## HfTiVN3 [C2/c]
LAK results
remark: doubtful: it includes the strain energy of another functional's geometry
configurational energy (Imm2 ordering taken as zero): 5.563 meV/atom

## VH [Fm-3m], at the lattice parameters of NiH
DFT-PBEsol results
density of states within about 0.2 eV of the Fermi energy: 0.672 states/eV per atom
average Fermi velocity: 3.737 10⁵ m/s

## C3Si7 [I-4m2]
optB88-vdW results
remark: doubtful: it includes the strain energy of another functional's geometry
E_f: 0.72 eV atom⁻¹

## Rb5AgTe3 [P-62m]
DFT-PBEsol results
cell volume per atom: 47.3 A^3/atom

## Ni2Zn2BiAs [P4mm]
DFT-PBEsol results
remark: without LO-TO splitting
highest Γ-point phonon frequency: 225 cm-1

## In6NSb5 [Pm]
DFT-PBEsol results
ρ: 5.926 g/cm³
mean distance to the closest neighbouring atom: 2.594 Å
a-axis lattice constant: 7.693 Å
unit-cell parameter b: 4.406 Å
lattice parameter c: 10.84 Å
interaxial angle β in the conventional cell: 90.04 deg

## InAlBi2 [P-4m2], +1.6% biaxial strain in the (001) plane
DFT (LDA) results
cell volume per atom: 34.6 A^3/atom

## ordered HgTe0.5S0.5 [Cm]
DFT (r2SCAN) results
remark: doubtful
mean distance to the closest neighbouring atom: 2.640 Å
unit-cell parameter b: 13.20 Å